Simulation summary

Task: estimate the LAK on r2SCAN geometries result for a Ga atom (bonded to 5 O at 1.88 to 2.05 Å) in a-InGaZnO4 model prepared by cooling at 3 K/ps (quenched, defect-free, sample ID 8) (remark: such values missed their lab check; a learned potential made the glass).
Answer: nuclear quadrupole coupling constant C_Q of ⁷¹Ga 25.8 MHz